We ran HSE06 on a Bi-for-Cu substitution in hexagonal delafossite YCuO$_2$ (1 in 8) (remark: doubtful: it includes the strain energy of another functional's geometry) and found that its substitutional energy is 2.43 eV.
We ran HSE06 on a substitutional Ni impurity in hexagonal-diamond germanium (P6$_3$/mmc) (1 in 48) (remark: doubtful) and found that its substitutional energy is 1.46 eV.